Simulation summary

Compound & Space group & Case & Theory & Remark & Result \\
\hline
α-Al2O3 & R-3c & Pb on Al's site, net spin 0 μB at charge +1 and 1 μB at charge 0 & DD-r²SCAN & - & mass-weighted displacement ΔQ between the charge states (+1/0) 2.91 amu^½ Å; largest displacement of an atom between the charge states (+1/0) 0.17 Å \\
methyl-terminated OSG (SiCOH) with Me/Si = 1.0 (Si$_{22}$C$_{22}$O$_{33}$H$_{66}$ cell) & - & reaction Si-CH3 + CH3OH → Si-OCH3 + CH4 of one molecule with one Si-CH3 bond, at one 1.84 Å bond picked as typical, with the attacked Si bonded to 3 O and 1 C, and the leaving C to 3 H and 1 Si at angles of 110°, 111° and 112° to the bond & transition-state theory on r²SCAN+rVV10 & not checked against measurements; the glass is a bond-switching model; may be several orders of magnitude too high; no tunnelling or back reaction & log10 of the rate constant in s⁻¹ (once the molecule is beside the bond, 25 °C) -17.1; log10 of the rate per bond in s⁻¹ (in equilibrium with the gas at 1 bar, 25 °C) -25.6 \\